As1 Au1 Ca1 (F4̄3m, cubic) was studied in DFT (LDA), where its formation energy equals -0.78 eV/atom.
Within DFT-r2SCAN, C15 ZrZn₂ (Fd3̄m, cubic) is found to have a formation energy of -0.33 eV/atom. Measurements on it find a formation enthalpy of -148 kJ/mol (298 K).